Calculated properties

formula; symmetry; case; functional; directionally averaged tensile surface stress [N/m]
ScTiN2 (110) surface; P4/mmm; outermost layer ScTiN2, subsurface ScTiN2; r²SCAN; 3.4
Fe7Co (001) surface; C2/m; outermost layer half a layer of Fe, subsurface Fe, Fe, Fe and Co; r²SCAN; 2.8